Task: estimate the Boltzmann equation in r²SCAN result for Mg<sub>2</sub>VO<sub>3</sub> (#164) (remark: without scattering by spins).
Answer: ratio of the best direction's lattice thermal conductivity to the worst's at 300 K by the Boltzmann equation in r2SCAN 1.44, lattice thermal conductivity in r2SCAN at 300 K in the worst direction 22.33 W/(m K) and mean lattice thermal conductivity at 300 K by the Boltzmann equation in r2SCAN 28.94 W/(m K)

Q: What does Boltzmann equation in r²SCAN give for CaCoN (#131) (remark: without scattering by spins)?
A: The ratio of the best direction's lattice thermal conductivity to the worst's at 300 K by the Boltzmann equation in r2SCAN is 3.91, the lattice thermal conductivity in its worst direction at 300 K by the Boltzmann equation in r2SCAN is 7.47 W/(m K) and the mean lattice thermal conductivity in r2SCAN at 300 K is 21.9 W/(m K).

Task: estimate the Boltzmann equation in r²SCAN+rVV10 result for Ba<sub>2</sub>GaPbN (#11) (remark: without scattering by electrons; metallic, and in good metals electrons carry most of the heat; the lattice part leaves out scattering by electrons, so may be too high).
Answer: ratio of the best direction's lattice thermal conductivity to the worst's at 300 K by the Boltzmann equation in r2SCAN 1.87, lattice thermal conductivity in its worst direction at 300 K by the Boltzmann equation in r2SCAN 1.11 W/(m K) and mean lattice thermal conductivity at 300 K by the Boltzmann equation in r2SCAN 1.57 W/(m K)

Task: estimate the Boltzmann equation in r²SCAN result for InV<sub>2</sub>O<sub>5</sub> (#63) (remark: without scattering by electrons or spins; metallic, and in good metals electrons carry most of the heat; the lattice part leaves out scattering by electrons, so may be too high).
Answer: ratio of the best direction's lattice thermal conductivity to the worst's at 300 K by the Boltzmann equation in r2SCAN 1.38, lattice thermal conductivity in its worst direction at 300 K by the Boltzmann equation in r2SCAN 3.77 W/(m K), mean lattice thermal conductivity at 300 K by the Boltzmann equation in r2SCAN 4.45 W/(m K) and mean lattice thermal conductivity in r2SCAN at 300 K in grains of 50 nm 2.8 W/(m K)

Q: What does Boltzmann equation in r²SCAN give for SrAs2P (C2/m) (remark: without scattering by electrons)?
A: The ratio of the best direction's lattice thermal conductivity to the worst's at 300 K by the Boltzmann equation in r2SCAN is 2.03, the lattice thermal conductivity in its worst direction at 300 K by the Boltzmann equation in r2SCAN is 1.82 W/(m K) and the mean lattice thermal conductivity in r2SCAN at 300 K is 2.75 W/(m K).

Task: estimate the Boltzmann equation in r²SCAN result for Zn3SeS2 (Cc).
Answer: ratio of the best direction's lattice thermal conductivity to the worst's at 300 K by the Boltzmann equation in r2SCAN 1.16, lattice thermal conductivity in its worst direction at 300 K by the Boltzmann equation in r2SCAN 16.58 W/(m K), mean width of the phonons, as a share of their frequency, at 300 K by the Boltzmann equation in r2SCAN 1.48 % and mean lattice thermal conductivity in r2SCAN at 300 K 17.9 W/(m K)

Q: What does Boltzmann equation in r²SCAN give for AgCuZnSiTe<sub>4</sub> (#82)?
A: The ratio of the best direction's lattice thermal conductivity to the worst's at 300 K by the Boltzmann equation in r2SCAN is 1.22, the lattice thermal conductivity in its worst direction at 300 K by the Boltzmann equation in r2SCAN is 2.46 W/(m K), the mean width of the phonons, as a share of their frequency, in r2SCAN at 300 K is 1.9 % and the mean lattice thermal conductivity at 300 K by the Boltzmann equation in r2SCAN is 2.83 W/(m K).

Q: What does Boltzmann equation in r²SCAN give for Mg<sub>2</sub>SnGeN<sub>4</sub> (#121)?
A: The ratio of the best direction's lattice thermal conductivity to the worst's at 300 K by the Boltzmann equation in r2SCAN is 1.33, the lattice thermal conductivity in its worst direction at 300 K by the Boltzmann equation in r2SCAN is 45.83 W/(m K), the mean width of the phonons, as a share of their frequency, in r2SCAN at 300 K is 0.4 % and the mean lattice thermal conductivity at 300 K by the Boltzmann equation in r2SCAN is 55.97 W/(m K).

Task: estimate the Boltzmann equation in r²SCAN result for 10H-zinc sulfide (#186).
Answer: ratio of the best direction's lattice thermal conductivity to the worst's at 300 K by the Boltzmann equation in r2SCAN 1.34, lattice thermal conductivity in its worst direction at 300 K by the Boltzmann equation in r2SCAN 22.71 W/(m K), mean width of the phonons, as a share of their frequency, in r2SCAN at 300 K 1.8 % and mean lattice thermal conductivity at 300 K by the Boltzmann equation in r2SCAN 27.89 W/(m K)
Experiment gives ZnS (phase not stated) a thermal conductivity of 0.27 W/(cm K) (300 K, pulse method).

Task: estimate the Boltzmann equation in r²SCAN result for YCrB4 (Pbam) (remark: without scattering by electrons or spins).
Answer: ratio of the best direction's lattice thermal conductivity to the worst's at 300 K by the Boltzmann equation in r2SCAN 1.26, lattice thermal conductivity in r2SCAN at 300 K in the worst direction 46.5 W/(m K) and mean lattice thermal conductivity at 300 K by the Boltzmann equation in r2SCAN 51.47 W/(m K)

Q: What does Boltzmann equation in r²SCAN give for Ti<sub>4</sub>Al<sub>2</sub>CO (#164) (remark: without scattering by electrons; metallic, and in good metals electrons carry most of the heat; the lattice part leaves out scattering by electrons, so may be too high)?
A: The ratio of the best direction's lattice thermal conductivity to the worst's at 300 K by the Boltzmann equation in r2SCAN is 2.30, the lattice thermal conductivity in its worst direction at 300 K by the Boltzmann equation in r2SCAN is 12.28 W/(m K) and the mean lattice thermal conductivity at 300 K by the Boltzmann equation in r2SCAN is 22.91 W/(m K).